First-principles data

Task: estimate the DFT-LDA result for the (11-20) surface of KNaHg2Br6 (R-3) (3.6 Å film) (remark: doubtful: it includes the strain energy of another functional's geometry).
Answer: surface energy σ 0.3 J m⁻²

Q: What does DFT (r2SCAN) give for the (100) surface of NaBeP (P4/nmm) (5.6 Å film)?
A: The surface energy σ is 0.7 J m⁻².

Task: estimate the DFT (PBEsol) result for the (100) surface of LuSeO3F (P21/m) (8.5 Å film).
Answer: surface energy σ 0.5 J m⁻²

Task: estimate the hybrid DFT (HSE06) result for the (10-10) surface of Sc4Rh2CuZn (R-3m) (3.9 Å film) (remark: doubtful: it includes the strain energy of another functional's geometry).
Answer: surface energy σ 1.5 J m⁻²

Task: estimate the r2SCAN+D4 result for the (11-20) surface of Li2Ba2SbBi (P-6m2) (4.9 Å film) (remark: doubtful: it includes the strain energy of another functional's geometry).
Answer: surface energy σ 0.6 J m⁻²

Task: estimate the PET-MAD-S 1.6 (machine-learned potential) result for the (100) surface of K2NaCdF6 (I4/m) (6.0 Å film).
Answer: surface energy σ 0.5 J m⁻²

Q: What does DFT (PBEsol) give for the (11-20) surface of Na2Li2CaBi2 (R-3m) (9.9 Å film)?
A: The surface energy σ is 0.5 J m⁻².

Task: estimate the r2SCAN+D3(BJ)-ATM result for the (11-20) surface of ordered Rb0.5K2.5P (P3m1) (11.3 Å film).
Answer: surface energy σ 0.3 J m⁻²

Q: What does rev-vdW-DF2 give for the (010) surface of AuGaS2 (Cc) (12.6 Å film) (remark: doubtful: it includes the strain energy of another functional's geometry)?
A: The surface energy σ is 0.4 J m⁻².

Q: What does DFT (PBEsol) give for the (100) surface of CdTe (Pnma) (14.1 Å film)?
A: The surface energy σ is 0.1 J m⁻².

Q: What does hybrid DFT (HSE06) give for the (001) surface of In4GeS3 (Pmmn) (8.5 Å film) (remark: doubtful: it includes the strain energy of another functional's geometry)?
A: The surface energy σ is 0.3 J m⁻².

Q: What does DFT (r2SCAN) give for the (110) surface of V8Mo3 (C2/m) (7.9 Å film)?
A: The surface energy σ is 3.0 J m⁻².

Q: What does DFT (r2SCAN) give for the (010) surface of Ti4FeNi (Cmmm) (14.3 Å film) (remark: doubtful)?
A: The surface energy σ is 1.9 J m⁻².

Q: What does DFT (r2SCAN) give for the (100) surface of Mg2LaSnGe (I4mm) (6.6 Å film)?
A: The surface energy σ is 1.1 J m⁻².

Q: What does SevenNet-0 (machine-learned potential) give for the (11-20) surface of Li2NbVSe4 (P-6m2) (3.4 Å film)?
A: The surface energy σ is 0.8 J m⁻².

Q: What does hybrid DFT (HSE06) give for the (100) surface of TiNb2Mo3 (Cmm2) (9.5 Å film) (remark: doubtful: it includes the strain energy of another functional's geometry)?
A: The surface energy σ is 3.0 J m⁻².

Q: What does DFT (r2SCAN) give for the (100) surface of IrRh (Pmmn) (12.1 Å film)?
A: The surface energy σ is 3.0 J m⁻².

Task: estimate the MACE-MPA-0+D3(BJ) (machine-learned potential) result for the (100) surface of K2LiScCl6 (I4/m) (13.8 Å film).
Answer: surface energy σ 0.4 J m⁻²

Task: estimate the DFT (r2SCAN) result for the (010) surface of Ni3AgSn3 (Cm) (4.1 Å film).
Answer: surface energy σ 1.0 J m⁻²

Task: estimate the PET-MAD-S 1.6 (machine-learned potential) result for the (010) surface of Hf3NbCN2 (Imm2) (4.5 Å film).
Answer: surface energy σ 1.9 J m⁻²

Q: What does PET-OMat-S (machine-learned potential) give for the (010) surface of NiAuZn3 (P21/m) (5.5 Å film)?
A: The surface energy σ is 1.1 J m⁻².

Task: estimate the HISS result for the (100) surface of UGeTe (I4/mmm) (4.1 Å film) (remark: doubtful: it includes the strain energy of another functional's geometry).
Answer: surface energy σ 0.8 J m⁻²

Task: estimate the DFT-LDA result for the (11-20) surface of Cu7Al (R-3m) (3.9 Å film) (remark: doubtful: it includes the strain energy of another functional's geometry).
Answer: surface energy σ 1.9 J m⁻²

Q: What does HISS give for the (110) surface of NiAl5 (P4/mmm) (9.9 Å film) (remark: doubtful: it includes the strain energy of another functional's geometry)?
A: The surface energy σ is 1.3 J m⁻².